DFT results

Crystal & Space group & Functional & Remark & Net magnetic moment [μB/atom] & measured \\
\hline
Ag2 O4 Ru1 Zn1 & No. 13 & r²SCAN & the magnetic order is undecided & 0.25 & - \\
O7 Ta2 Zn2 & No. 2 & r²SCAN & - & 0.00 & - \\
Cu1 Li1 O2 & No. 166 & r2SCAN+U & - & 0.00 & - \\
As1 Mn1 Ru1 & No. 62 & r²SCAN & - & 0.00 & As1 Mn1 Ru1 (Fe2P type, P-62m): saturation moment per atom = 1.3 μB \\
Ge1 S3 & No. 164 & r2SCAN+rVV10 & - & 0.00 & - \\
Hf1 Ni2 S6 Zr1 & No. 160 & r2SCAN+rVV10 & - & 0.00 & - \\
Al3 Ge1 Mg1 N5 & No. 6 & r²SCAN & - & 0.00 & - \\
Al2 Co1 O6 Ti1 & No. 166 & r2SCAN+U & the magnetic order is undecided & 0.31 & - \\
LaSc2Ge3 & P63/mmc & r²SCAN & the magnetic order is undecided & 0.09 & - \\
Al3 O4 & No. 164 & r²SCAN & - & 0.00 & - \\
Ga1 Pd1 S3 & No. 55 & r2SCAN+rVV10 & - & 0.00 & - \\
I1 Sb1 Se1 & No. 62 & r2SCAN+rVV10 & - & 0.00 & - \\
Au2 La1 O1 & No. 129 & r²SCAN & the magnetic order is undecided & 0.09 & - \\
Ca1 Mg1 Te2 & No. 166 & r2SCANh & - & 0.00 & - \\
CoPd3Se4 & P42/m & r²SCAN & - & 0.00 & - \\
B3 K2 Na3 & No. 64 & r²SCAN & - & 0.00 & - \\